First-principles data

According to HSE06, Pd₅Ti₃ (P4/mmm) (uniaxial [100] strain of +1.2%) has a calculated band gap Eg of 0.00 eV.

At the LDA level, SnTiHf₂Te₆S₂ (P2/m) shows a calculated band gap Eg of 0.00 eV.

According to HSE06, CdCs₂PH (P2₁/m) has a calculated band gap Eg of 2.27 eV.

According to HSE06, PbHg3S3Te (R3m) (on the lattice of PbCd3S3Te) has a calculated band gap Eg of 0.53 eV.

According to HSE06, TaNbPd4 (Cmmm) (+1% biaxial strain in the (001) plane) has a calculated band gap Eg of 0.00 eV.

At the HSE06 level, Cu₃Pt₄ (I4/mmm) shows a calculated band gap Eg of 0.00 eV.

At the PBEsol level, Zr2Hf2S7Se (Cm) shows a calculated band gap Eg of 0.25 eV.

According to vdW-DF-C09, C₂H₈N₄O₃ (P2₁/c) (at a pressure of 0.5 GPa) has a calculated band gap Eg of 5.26 eV.

At the sX-LDA level, C₂I₄O₂Pt₂ (C2/c) (-0.8% isotropic strain within the (010) plane) shows a calculated band gap Eg of 2.10 eV.

According to PBEsol+DMFT, Mn₂TiSe₆ (P3̄m1) (at a pressure of 4 GPa) has a calculated band gap Eg of 0.00 eV.

At the HSE06+D3(BJ) level, Ce2GeCl2 (P-3m1) (at 6 GPa) (remark: doubtful) shows a calculated band gap Eg of 0.48 eV.

At the OFR2 level, Sc₂SeTe₂ (R3m) (+1.2% isotropic strain within the (0001) plane) shows a calculated band gap Eg of 0.69 eV.